{"compound": "Cu5Ti", "space_group": "F-43m", "system": "+1.5% strain along [110], no Poisson relaxation", "method": "EAM (force field)", "strain energy [meV atom⁻¹]": 1.586, "stress along the uniaxial loading direction (positive for tension) [GPa]": 2.473}